Simulation summary

[PBEsol] NiIrCu12 (space group P-1): volume = 11.5 Å³/atom
[PET-MAD-S 1.6 (machine-learned potential)] Ba2InPbP (space group P21/m): volume = 37.8 Å³/atom